Calculated properties

* Mg2La2Sb2O (space group I4/mmm): HSE06 theoretical electronic band gap 0.00 eV
* Zn3STe2 (space group P1): PBEsol (remark: doubtful) harmonic mean of the directional hole effective masses 0.426 m_0